Calculated properties

## Cd1 Mg2 Pb1 S1 Se2 Te1 (P1, No. 1)
r²SCAN+rVV10 results
remark: doubtful: it includes the strain energy of another functional's geometry
energy of mixing from PbCd3TeSSe2 and PbMg3TeSSe2 in the Cm structure: 0.945 meV/atom